DFT results

Formula & Space group & Case & Theory & Remark & Substitution energy [eV] \\
\hline
InGa2Al2As5 & Cm & Sn substituting for As (next to 3 Ga and 1 In), 1 in 15 & MS2 & doubtful: it includes the strain energy of another functional's geometry & 1.4 \\
trigonal HfZr2N3 & P-3m1, no. 164 & Pb-on-Zr substitution (PbZr), 1 out of 8 & r2SCAN & - & 6.9 \\
monoclinic zinc sulfide (ZnS) & Cm, no. 8 & I-on-S substitution (IS) (site 4 of 5), 1 out of 15 & PET-OMat-S (machine-learned potential) & - & 1.7 \\
indium monotelluride (InTe) & - & Br-on-Te substitution (BrTe) in a sheet, 1 out of 18 & r2SCAN+rVV10 & doubtful: it includes the strain energy of another functional's geometry & 0.3 \\
rhombohedral cadmium tin arsenide (CdSnAs2) & R-3m, no. 166 & Al-on-Sn substitution (AlSn), 1 out of 7 & PBEsol & - & -0.2 \\
rhombohedral TiNbC2 & R-3m, no. 166 & W-on-Ti substitution (WTi), 1 out of 7 & PET-OMat-S (machine-learned potential) & - & 1.9 \\
In3GaO6 & R3 & Pb substituting for In (site 3 of 3), 1 in 12 & revPBE & doubtful: it includes the strain energy of another functional's geometry & 2.0 \\
trigonal In3ScAl2N6 & P31m, no. 157 & Sn-on-In substitution (SnIn), 1 out of 9 & PBE & - & 0.7 \\